MACE-MPA-0 (machine-learned potential) gives Ag2HgSnS2TeSe (space group P1) (remark: without LO-TO splitting) a highest optical phonon frequency at Γ of 277 cm^-1. PBEsol predicts that As2In5P3 (space group I-4m2, No. 119) has a compression modulus of 62 GPa. HSE06 predicts that AlO4W (space group Cmmm, No. 65) (under biaxial strain of +2% in the (001) plane, other dimensions fixed) has a density of electronic states g(E) within roughly 0.2 eV on either side of the Fermi level of 0.058 states/eV per atom, an elastic strain energy of 14.84 meV/atom and a mean in-plane stress σ∥ (positive = tensile) of 11.50 GPa. PBEsol gives Ni2P2Sc (space group P-3m1, No. 164) a heat of formation of -0.98 eV/atom. PBEsol gives YSc2InN4 (space group I-4m2) a min. optical phonon freq. at Γ (imag. as negative) of 138.0 cm^-1. PET-OMAD-S (machine-learned potential) predicts that InScTe2 (space group R-3m, No. 166) has a C44 of 33.71 GPa, a Poisson's ratio (Hill) of 0.228, a longitudinal sound velocity vl (polycrystalline) of 3.356 km/s, a transverse acoustic velocity vT in polycrystalline form of 1.993 km/s and a Debye temperature from elastic constants of 213.6 K. PBEsol predicts that GeHfO8SiZr (space group I-4m2, No. 119) (remark: doubtful) has a CBM effective mass of 0.75 m_e. LDA predicts that Cu2FePd (space group P4mm, No. 99) (+2% uniaxial strain parallel to [100]) has a magnetization M of 0.75 μB per atom. r2SCAN gives AuLa2Pt (space group R3m, No. 160) a resistivity ρ at 300 K of 37.6 uOhm cm. SevenNet-l3i5 (machine-learned potential) gives AlB2-type ZrB2 (space group P6/mmm) a min. optical phonon freq. at Γ (imag. as negative) of 349.0 cm^-1. HSEsol predicts that Ag2AuPdSc2 (space group Amm2, No. 38) has an atomic volume of 17.6 Å³/atom. PBEsol predicts that C2N3Nb6O (space group Cm, No. 8) (-1.2% (001) biaxial strain) has a calculated energy band gap of 0.00 eV.